At the derived from r²SCAN and from AFQMC on cohesion (with the RPA's size correction) level, BeCN$_{2}$ [Pnma, No. 62] shows an E$_{coh}$/V (AFQMC) of 0.737 eV/Å³.